{"formula": "TiVC2", "sg": "R3m, No. 160", "xc": "PBEsol", "lowest optical phonon at the zone centre (negative if imaginary) [cm⁻¹]": 247.4}
{"formula": "LiAgIn2Te4", "sg": "I-4", "case": "on the lattice of LiAgGa2Te4", "xc": "r2SCAN", "lowest optical phonon at the zone centre (negative if imaginary) [cm⁻¹]": 22.18, "mean electronic relative permittivity": 7.775, "long-wavelength refractive index (mean over directions)": 2.788}